Simulation summary

[TPSS] Y2Ir4RhB4 (Fmmm) (remark: doubtful: it includes the strain energy of another functional's geometry): energy of formation = -0.7 eV/atom
[r²SCAN] CuAuO₂ (I4₁22), substitutional germanium on the gold site (Ge_Au), site fraction 1/8: mean distance from the doped site to its 4 nearest neighbours = 1.783 Å, change in volume per atom = -0.552 %
[GGA-PBEsol] MgHgS₂ (I4̄2d), neutral mercury-site vacancy (V_Hg), 40-atom cell, chemical potentials of the pure elements: defect formation energy = 3.4 eV
[BEEF-vdW] ThCuPO (P4/nmm), (100) surface, 7.7 Å film (remark: doubtful: it includes the strain energy of another functional's geometry): surface energy = 1.4 J/m2